DFT results

According to PBEsol on rescaled r2SCAN geometries, an isolated [110] nanowire with a diameter of 0.46 nm, made of PtAl₂ (platinum dialuminide) (space group Fm3̄m) (4-atom Al₃Pt repeat unit, axial transport at 300 K) (remark: not checked against measurements) has a G_ball (ΔEF = -0.2 eV) of 2.09 G₀, a G_ball (ΔEF = -0.1 eV) of 3.63 G₀, a G_ball (ΔEF = +0.1 eV) of 3.72 G₀ and a G_ball (ΔEF = +0.2 eV) of 2.59 G₀.